First-principles data

1. Ge₂As₂Te₅ (#164), -0.8% biaxial strain parallel to (101̄0): rVV10 (remark: without LO-TO splitting) highest zone-center phonon frequency 177 cm-1
2. ScAl3N4 (R3m), -0.75% biaxial strain in the (0001) plane: PBEsol (remark: without LO-TO splitting) highest zone-center phonon frequency 812 cm-1
3. ScInS₂ (#160): PBEsol (remark: without LO-TO splitting) highest zone-center phonon frequency 315 cm-1
4. Cd₄HgS₄Se (#160): HSE06 (remark: without LO-TO splitting) highest zone-center phonon frequency 293 cm-1
5. TiPd₅ (#65): MACE-MPA-0 (machine-learned potential) (remark: without LO-TO splitting) highest zone-center phonon frequency 203 cm-1
6. caesium hexafluoroosmate(V) (#148), +1.5% [11̄00] uniaxial strain: PET-OMat-S (machine-learned potential) (remark: without LO-TO splitting) highest zone-center phonon frequency 627 cm-1
7. Nb₂CrMn (#225): r2SCAN (remark: without LO-TO splitting) highest zone-center phonon frequency 269 cm-1
8. B₄P₃Sb (#156), uniaxial [11̄00] strain of +1%, laterally clamped: r2SCAN (remark: without LO-TO splitting) highest zone-center phonon frequency 793 cm-1
9. titanium orthosilicate (#119): PBEsol (remark: without LO-TO splitting) highest zone-center phonon frequency 799 cm-1
10. β-wolfram: GFN1-xTB (tight binding) (remark: without LO-TO splitting) highest zone-center phonon frequency 376 cm-1
11. LiScNiSi (#216), +2.4% biaxial strain parallel to (001): HSE06 (remark: without LO-TO splitting) highest zone-center phonon frequency 447 cm-1
12. CsRb2VO4 (I-42m), at 2.5 GPa: r2SCAN+D3(BJ)-ATM (remark: without LO-TO splitting) highest zone-center phonon frequency 843 cm-1